DFT results

| Compound | Symmetry | Case | Functional | Result | experiment |
|---|---|---|---|---|---|
| open-framework elemental silicon (Si24) | Cmcm | - | GFN1-xTB (tight binding) | effective mass of electrons 0.40 m_0 | Si (phase not stated): electron mass 0.19 m_e (light electrons (smaller of two masses)) |
| BaAu2AlGa | Pmm2 | sheared by +1.2% between the [010] and [001] axes | MACE-MPA-0 (machine-learned potential) | strain-induced change in total energy 0.294 meV/atom; τ 0.337 GPa | - |
| NbTa2SiC4 | P3m1 | - | GGA-PBEsol | electronic density of states near the Fermi level (within about 0.2 eV) 0.366 states/eV per atom; VRH shear modulus G 76.92 GPa; E_VRH 206.0 GPa; elastic stiffness constant C11 337.6 GPa; elastic stiffness constant C12 135.2 GPa; elastic stiffness constant C13 159.6 GPa | - |
| LaCo12B6 | R-3m | - | HSE | electronic density of states near the Fermi level (within about 0.4 eV) 0.224 states/eV per atom; spin polarization ratio near the Fermi energy 25.50 %; largest single-site spin moment (m_max) 1.935 μB | ordered moment 0.55 μB (for Co, 2 K, 18g site, conical structure, neutron diffraction) |
| Li4Nb4SO7 | Cm | under biaxial strain of +2.25% in the (001) plane, other dimensions fixed | GGA-PBEsol | hole effective mass mh* harmonically averaged over directions 0.693 m_0; strain-induced change in total energy 9.611 meV/atom; mean in-plane normal stress in the tension-positive convention 6.789 GPa | - |
| RuCu8 | I4/mmm | - | GGA-PBEsol | mean atomic volume 12 A^3/atom | - |
| Ti3Ru2Fe | P4/mmm | - | GGA-PBEsol | calculated band-gap energy 0.0 eV | - |
| C10H10Br6IN2P | C2/m | - | r2SCAN+D4 | mean atomic volume 16 A^3/atom | - |